Simulation summary

LDA run on monoclinic SbAs3Te6 in P2_1/m, S on the Sb site (SSb), 1 out of 4 (remark: doubtful: it includes the strain energy of another functional's geometry) finished: substitution energy = 1.07 eV
PBEsol+D3 run on cubic BN in F-43m, In on the B site (InB), 1 out of 27 (remark: doubtful: it includes the strain energy of another functional's geometry) finished: substitution energy = 10.62 eV